First-principles data

| crystal | space group | case | functional | remark | surface energy γ [J/m^2] |
|---|---|---|---|---|---|
| ZrTa | No. 65 | (010)-oriented surface, 11.9 Å film | SevenNet-l3i5 (machine-learned potential) | - | 1.09 |
| Ru₂GeSi | No. 4 | (100)-oriented surface, 4.8 Å film | r2SCAN meta-GGA | doubtful: it includes the strain energy of another functional's geometry | 1.79 |